crystal; symmetry; method; volume [Å³ per atom]
PtZn2Cu; Cmmm; GGA-PBEsol; 13.3